DFT results

According to r2SCAN meta-GGA, monoclinic Ni3Al2Sb2(010) surface [Cm, no. 8] (t_film = 9.8 Å) (remark: doubtful: it includes the strain energy of another functional's geometry) has a surface formation energy of 1.27 J m-2.
According to LDA (VWN), ε-HfH2(100) surface [I4/mmm, no. 139] (t_film = 8.7 Å) has a computed bandgap of 0.00 eV.
At the DFT-LDA level, the (110) surface of Fe3NiB2 [Fmm2] (5.4 Å film) shows a density of states N(E) averaged over approximately E_F ± 0.2 eV of 0.823 states/eV per atom, a degree of spin polarisation around E_F of -36.57 % and a maximum local spin moment of 2.668 Bohr magnetons.
At the GGA-PBE level, orthorhombic TiSi [Cmmm, no. 65] shows a density of states N(E) averaged over approximately E_F ± 0.2 eV of 0.542 states/eV per atom.
At the SevenNet-l3i5 (machine-learned potential) level, In_Cd in chalcopyrite CdGeP2 [I-42d, no. 122] (1-in-8 replacement) shows a substitution energy E_sub of -0.06 eV.
At the GGA-PBEsol level, Ba2RuTaO6 [P4/mmm] shows a magnetic moment per atom of 0.10 μB per atom.
According to GGA-PBEsol, diamond (C) has a unit-cell parameter a of 3.551 Å, a mass per unit volume of 3.563 g/cm³, an avg. NN distance r_NN of 1.538 Å and a C–neighbour distance averaged over the 4 closest atoms of 1.538 Å. Experimentally, it has a = 3.56 Å (diamond) and a density of 3.52 g/cm³ (diamond, 300 K).
According to GGA-PBEsol, Cu2GaBi [P-6m2] has a volume of 18.0 A^3/atom.